DFT results

compound, space group, case, functional, result
GePd2Sc, "Fm-3m, no. 225", -, r2SCAN, magnetic moment 0.00 μB per atom
GeMoO5, "P-1, no. 2", -, r2SCAN+rVV10, volume 10.7 Å³ per atom
Mn2PtRh, "I4/mmm, no. 139", (112) face, r2SCAN, work function 4.70 eV
BaRh2S6Si, "P2_1/c, no. 14", -, r2SCAN, volume 22.2 Å³ per atom